First-principles data

We ran harmonic transition-state theory on rev-vdW-DF2 on the reaction AlH3(N(CH3)3)* → AlH2(N(CH3)3)* + H* on Al-terminated Al3Ta(110) precovered with 8.6 CH3O per nm² (1.4 nm² surface supercell) (remark: this method missed its lab check on clean surfaces' barriers; the layer has a lower arrangement that the search missed; the surface itself rearranges; the layer rearranges into a higher form than its reference, and a lower one may exist; any barrier to entering the layer is left out; only an estimate, as no saddle converged; may be too fast, as any rise to the separated fragments isn't counted) and found that its common logarithm of the reaction probability per surface collision from the gas phase at 300 °C, layer blocking not included is -8.1.